| Formula | Space group | Case | Theory | Remark | Result |
|---|---|---|---|---|---|
| tetragonal zirconium trialuminide | - | Zn on the Al site (site 2 of 3), with 8.33% zinc | rSCAN | - | average DOS within approximately ±0.4 eV of the Fermi level 0.256 states/eV per atom |
| rock-salt AlAs | Fm-3m | neutral As vacancy, 54-atom cell | optB88-vdW | - | average DOS within approximately ±0.4 eV of the Fermi level 0.295 states/eV per atom |
| trigonal CSi3 | No. 156 | biaxially strained by -0.5% in the (0001) plane | GFN1-xTB (tight binding) | - | average DOS within approximately ±0.4 eV of the Fermi level 0.356 states/eV per atom |
| orthorhombic CoNiCuPd | No. 25 | - | DFT (LDA) | - | average DOS within approximately ±0.4 eV of the Fermi level 1.111 states/eV per atom; spin polarisation in the vicinity of the Fermi level -54.16 %; largest local spin magnetic moment μ_spin 1.784 Bohr magnetons |
| cubic manganese monosulfide | No. 225 | Cr on the Mn site, with 6.25% chromium | DFT-PBEsol | not the ground state | average DOS within approximately ±0.4 eV of the Fermi level 0.606 states/eV per atom; spin polarisation in the vicinity of the Fermi level -21.05 %; total spin magnetic moment of the cell 65.89 Bohr magnetons; largest local spin magnetic moment μ_spin 3.905 Bohr magnetons |
| HfZrN2 | P4/mmm | - | DFT-r2SCAN | - | average DOS within approximately ±0.4 eV of the Fermi level 0.307 states/eV per atom; excess enthalpy over a mechanical mixture of Fm-3m HfN and Fm-3m ZrN 1.645 meV per atom |
| trigonal TaWMo2N4 | No. 156 | neutral N vacancy (next to 1 Mo and 3 W), 32-atom supercell | DFT-PBE | - | average DOS within approximately ±0.4 eV of the Fermi level 0.607 states/eV per atom |
| rock-salt NbC | Fm-3m | neutral Nb vacancy, 32-atom cell | DFT-PBEsol | - | average DOS within approximately ±0.4 eV of the Fermi level 0.346 states/eV per atom |
| C49 HfSi2 | Cmcm | - | DFT-r2SCAN | - | average DOS within approximately ±0.4 eV of the Fermi level 0.241 states/eV per atom |
| orthorhombic zirconium diarsenide | No. 62 | neutral As vacancy (8-fold site), 24-atom supercell | DFT-PBE | - | average DOS within approximately ±0.4 eV of the Fermi level 0.259 states/eV per atom |
| tetragonal IrPd2NiGe2 | No. 129 | - | DFT-PBE | - | average DOS within approximately ±0.4 eV of the Fermi level 0.448 states/eV per atom |
| tetragonal V5S4 | No. 87 | - | DFT-PBEsol | - | average DOS within approximately ±0.4 eV of the Fermi level 0.613 states/eV per atom |
| orthorhombic RuPtCu2Al8 | No. 21 | - | DFT (LDA) | - | average DOS within approximately ±0.4 eV of the Fermi level 0.427 states/eV per atom |
| rhombohedral TiNbRu4Al2 | No. 166 | neutral antisite Ru on the Al sublattice, 32-atom supercell | rev-vdW-DF2 | - | average DOS within approximately ±0.4 eV of the Fermi level 0.414 states/eV per atom |
| nickeline (nickel monoarsenide) | No. 194 | neutral antisite Ni on the As sublattice, 32-atom supercell | DFT-PBE | - | average DOS within approximately ±0.4 eV of the Fermi level 0.670 states/eV per atom |
| Fe2CoNi | Pmm2 | Pt substituting for Ni (next to 3 Co, 8 Fe and 1 Ni), 1 in 6 | DFT-PBEsol | - | average DOS within approximately ±0.4 eV of the Fermi level 1.093 states/eV per atom; spin polarisation in the vicinity of the Fermi level -32.05 %; total spin magnetic moment of the cell 43.07 Bohr magnetons; largest local spin magnetic moment μ_spin 2.560 Bohr magnetons |
| CoAgGe2 | Pmc21 | - | r2SCAN+rVV10 | - | average DOS within approximately ±0.4 eV of the Fermi level 0.419 states/eV per atom |
| CaMg2 | P63/mmc | - | DFT-r2SCAN | - | average DOS within approximately ±0.4 eV of the Fermi level 0.603 states/eV per atom |
| tetragonal CaBe2Ge2 | No. 129 | Zr on the Ca site, 1 out of 8 | RPBE | - | average DOS within approximately ±0.4 eV of the Fermi level 0.197 states/eV per atom |
| Se3S5 | Cm | - | PBEsol+D3 | - | average DOS within approximately ±0.4 eV of the Fermi level 0.440 states/eV per atom |
| rhombohedral MoSn3S8 | No. 166 | Br on the S site (next to 3 Sn), with 12.5% bromine | DFT-PBE | - | average DOS within approximately ±0.4 eV of the Fermi level 0.348 states/eV per atom |
| trigonal NbSnS2Se2 | No. 156 | Ta on the Nb site, 1 out of 4 | optB88-vdW | - | average DOS within approximately ±0.4 eV of the Fermi level 0.388 states/eV per atom |
| monoclinic Ti3Nb2N5 | No. 12 | O on the N site (site 3 of 3), 1 out of 15 | vdW-DF-cx | - | average DOS within approximately ±0.4 eV of the Fermi level 0.415 states/eV per atom |
| hexagonal TiCo6Si5Ge | No. 187 | - | DFT-PBEsol | - | average DOS within approximately ±0.4 eV of the Fermi level 0.652 states/eV per atom; excess enthalpy over a mechanical mixture of P6/mmm TiCo6Ge6 and P6/mmm TiCo6Si6 10.66 meV per atom |